First-principles data

We ran PET-OMat, on slabs that it relaxed and DFT didn't on KTaN2 (P4/nmm, no. 129) and found that its mean surface energy of the equilibrium shape, from slabs that a learned potential alone relaxed is 0.40 J/m², its share of the equilibrium shape on its main form of face, from slabs that a learned potential alone relaxed is 71 %, its flatness of the equilibrium shape, from slabs that a learned potential alone relaxed is 4.7, its elongation of the equilibrium shape, from slabs that a learned potential alone relaxed is 1 and its sphericity of the equilibrium shape, from slabs that a learned potential alone relaxed is 0.62. When Ti2CuSb3 (P-4m2) is calculated with PET-OMat, on slabs that it relaxed and DFT didn't, the mean surface energy of the equilibrium shape, from slabs that a learned potential alone relaxed is 0.58 J/m², the share of the equilibrium shape on its main form of face, from slabs that a learned potential alone relaxed is 70 %, the flatness of the equilibrium shape, from slabs that a learned potential alone relaxed is 1, the elongation of the equilibrium shape, from slabs that a learned potential alone relaxed is 1.15 and the sphericity of the equilibrium shape, from slabs that a learned potential alone relaxed is 0.80. When YTiNbO6 (Cm) is calculated with PET-OMat, on slabs that it relaxed and DFT didn't, the mean surface energy of the equilibrium shape, from slabs that a learned potential alone relaxed is 0.85 J/m², the share of the equilibrium shape on its main form of face, from slabs that a learned potential alone relaxed is 30 %, the flatness of the equilibrium shape, from slabs that a learned potential alone relaxed is 1.04, the elongation of the equilibrium shape, from slabs that a learned potential alone relaxed is 1.51 and the sphericity of the equilibrium shape, from slabs that a learned potential alone relaxed is 0.89. We ran PET-OMat, on slabs that it relaxed and DFT didn't on NpOSe (P4/nmm, no. 129) (face: (0 0 1)) and found that its mean surface energy of the equilibrium shape, from slabs that a learned potential alone relaxed is 0.38 J/m², its share of the equilibrium shape on its main form of face, from slabs that a learned potential alone relaxed is 67 %, its flatness of the equilibrium shape, from slabs that a learned potential alone relaxed is 4.07, its elongation of the equilibrium shape, from slabs that a learned potential alone relaxed is 1, its sphericity of the equilibrium shape, from slabs that a learned potential alone relaxed is 0.67 and its share of the equilibrium shape on {001}, from slabs that a learned potential alone relaxed is 67 %. We ran PET-OMat, on slabs that it relaxed and DFT didn't on B2 LiMg (Pm-3m, no. 221) (face: (1 0 0)) and found that its mean surface energy of the equilibrium shape, from slabs that a learned potential alone relaxed is 0.62 J/m², its share of the equilibrium shape on its main form of face, from slabs that a learned potential alone relaxed is 58 %, its flatness of the equilibrium shape, from slabs that a learned potential alone relaxed is 1, its elongation of the equilibrium shape, from slabs that a learned potential alone relaxed is 1, its sphericity of the equilibrium shape, from slabs that a learned potential alone relaxed is 0.96 and its share of the equilibrium shape on {100}, from slabs that a learned potential alone relaxed is 22 %. When TlGaF6 (R-3, no. 148) is calculated with PET-OMat, on slabs that it relaxed and DFT didn't, the mean surface energy of the equilibrium shape, from slabs that a learned potential alone relaxed is 0.52 J/m², the share of the equilibrium shape on its main form of face, from slabs that a learned potential alone relaxed is 32 %, the flatness of the equilibrium shape, from slabs that a learned potential alone relaxed is 1, the elongation of the equilibrium shape, from slabs that a learned potential alone relaxed is 1.08 and the sphericity of the equilibrium shape, from slabs that a learned potential alone relaxed is 0.95. When LiMgAlF6 (P312, no. 149) is calculated with PET-OMat, on slabs that it relaxed and DFT didn't, the mean surface energy of the equilibrium shape, from slabs that a learned potential alone relaxed is 0.40 J/m², the share of the equilibrium shape on its main form of face, from slabs that a learned potential alone relaxed is 40 %, the flatness of the equilibrium shape, from slabs that a learned potential alone relaxed is 2.64, the elongation of the equilibrium shape, from slabs that a learned potential alone relaxed is 1 and the sphericity of the equilibrium shape, from slabs that a learned potential alone relaxed is 0.81. When thiogallate-type CdAl2S4 is calculated with PET-OMat, on slabs that it relaxed and DFT didn't, the mean surface energy of the equilibrium shape, from slabs that a learned potential alone relaxed is 0.51 J/m², the share of the equilibrium shape on its main form of face, from slabs that a learned potential alone relaxed is 73 %, the flatness of the equilibrium shape, from slabs that a learned potential alone relaxed is 1, the elongation of the equilibrium shape, from slabs that a learned potential alone relaxed is 1.19 and the sphericity of the equilibrium shape, from slabs that a learned potential alone relaxed is 0.91.